Computed values

Within r²SCAN, the (210) surface of ZrFe3 (Pm-3m) is found to have a surface energy of 1.29 J/m2.